Task: estimate the transition-state theory on PBEsol with r²SCAN+rVV10's prefactor result for an isolated Ir adatom on a monolayer of Cu grown pseudomorphically on Ir(111) (remark: not checked against measurements; it's partly embedded in the top layer; the added element's arrangement is assumed; the prefactor is assumed, and may be tenfold off).
Answer: rate constant kex(25 °C) per path for exchange with a surface atom 2.8e+09 s⁻¹, rate constant kex(100 °C) per path for exchange with a surface atom 1.3e+10 s⁻¹, rate constant kex(250 °C) per path for exchange with a surface atom 7.7e+10 s⁻¹ and rate constant kex(400 °C) per path for exchange with a surface atom 2.1e+11 s⁻¹

Q: What does binary-encounter-Bethe (BEB) theory on G0W0 levels//ωB97X-D3(BJ) give for gaseous SnH3Me (name: trihydrido(methyl)tin) (remark: not checked against measurements)?
A: The total electron-impact ionization cross section Q_ion(100 eV) is 8.03 Å², the total electron-impact ionization cross section Q_ion(200 eV) is 5.97 Å², the total electron-impact ionization cross section Q_ion(500 eV) is 3.33 Å² and the total electron-impact ionization cross section Q_ion(1000 eV) is 1.97 Å².

Task: estimate the r²SCAN+rVV10 result for the reaction Zn* + 2 F* + CH3OH(g) → ZnF(OCH3)(g) + HF(g) at the added Zn atom (originally bonded to 5 F) on ZnF2(110) with a single ZnF2 unit added (1.65 nm² surface cell) (remark: this method missed its lab check on which materials etch).
Answer: overall reaction energy per removed atom 2.92 eV

Q: What does r²SCAN-D4//ωB97X-D3(BJ) give for the electron-induced cleavage of a free Co(CF3)(CO)3 molecule into neutral Co(CO)3, the CF3⁺ fragment ion and 2 outgoing electrons (remark: not checked against measurements; the double hybrid and the other functionals disagree; a ground state's spin is unsure)?
A: The thermochemical onset at 0 K is 11.11 eV.

Task: estimate the DFT (r2SCAN) result for an O atom (bonded to 1 In and 3 Zn; 2.54 Å from the defect) at an O vacancy holding one H (charge +1; as H on metal; the missing O was bonded to 2 In and 2 Zn; nearest metals Zn at 1.8 Å, In at 2.0 Å, In at 2.5 Å, Zn at 2.7 Å and In at 3.5 Å) in amorphous mixed oxide of indium, gallium and zinc in the atomic proportions 2:1:3 (remark: such values missed their lab check; a learned potential made the glass).
Answer: oxygen-17 quadrupolar coupling C_Q 1.38 MHz and ηQ 0.86

Task: estimate the hybrid DFT (HSE06) result for an Al vacancy near the interface of pseudomorphic Al0.5Ga0.5N on GaN(0001) (Al0.5Ga0.5N side of interface 2, which is the N-polar (000-1) face of GaN, 3.5 Å in, 4 N nearest neighbours) (remark: one site in one model; a broken-symmetry spin state).
Answer: net spin moment of the cell at charge +1 0.00 Bohr magnetons, R_min(N-N) across the vacancy (charge +1) 3.54 Å and maximum Hirshfeld spin moment on a single atom (N), charge state +1 0.76 Bohr magnetons

Task: estimate the PBE0-D3(BJ)//ωB97X-D3(BJ) result for the exchange reaction ScCl3(g) + In(CH3)3(g) → Sc(CH3)Cl2(g) + In(CH3)2Cl(g) (remark: not checked against measurements).
Answer: molar reaction enthalpy ΔrH at T = 298 K 52.8 kJ/mol

Q: What does PBE0-D3(BJ)//ωB97X-D3(BJ) give for the gas-phase dissociative ionization e⁻ + Hf(CF3)(NMe2)3 → Hf(NMe2)3⁺ + CF3 + 2 e⁻ (remark: not checked against measurements)?
A: The thermochemical onset at 0 K is 8.80 eV.

Q: What does r²SCAN+rVV10 give for the band of the bend of SiH bonded to two Cl and Ge (the higher in wavenumber of 2 such; one mode per cell) at the reacting site after the step SiHCl3(g) → SiHCl2* + Cl* (at two bonded surface atoms (bare Ge and bare Ge)) on H/Si(110) (H-capped everywhere but the reacting site) (cell area 1.3 nm²) (remark: the product may have lower forms)?
A: The harmonic frequency is 803 cm-1 and the harmonic frequency ω of the deuterated analog (D for H) is 591 cm-1.

Q: What does r²SCAN on r²SCAN+rVV10 geometries give for a Cl atom (in Cl3W; bonded to W, and to Ti of the surface; one of 2 alike) of reacted WCl6 (split into Cl3W (on Si and Ti) and 3 × Cl (on Ti)) on bare, unpassivated (001) surface of the C54 polymorph of TiSi2 (θ = 0.64 nm⁻²) (remark: the thin slab distorts; the surface is metastable, as it has a lower form; other products may be lower)?
A: The Bader atomic charge q(Cl) in the electronic ground state is -0.60 e, the final-state partial charge on Cl from Bader analysis, including the charge of the core hole is -0.05 e and the Bader electrons gained by the adsorbate upon core-hole creation (overestimates the charge transfer) is 0.72.

Q: What does r²SCAN+rVV10 give for the band of the Si-O stretch of O bonded to Hf and Si (mixed with the Hf-O stretch of O bonded to Hf and Si; one mode per cell) at the reacting site before the step O-HfCl3* + H2Se → O-HfCl2(SeH)* + HCl (earlier: HfCl4 binds at O-H and loses Cl as HCl) on α-cristobalite SiO2(101) slab bearing 4.9 single silanols (≡Si-OH) per square nanometer of surface (cell area 1.6 nm²) (remark: not checked against measurements)?
A: The absolute IR intensity A per cell (E-field perpendicular to the surface) is 340 km/mol.

Q: What does LAK on r²SCAN geometries give for a Ga atom (bonded to 4 O; 2.84 Å from the defect) at an O vacancy holding one H (charge +1; as H on metal; the missing O was bonded to 2 In and 1 Ga; nearest metals In at 1.8 Å, In at 2.2 Å, Ga at 2.8 Å, In at 3.2 Å and In at 3.6 Å) in amorphous In-Ga-Zn oxide (In:Ga:Zn = 10:1:1) (remark: such values missed their lab check; a learned potential made the glass)?
A: The ⁷¹Ga quadrupolar coupling constant C_Q is 19.4 MHz.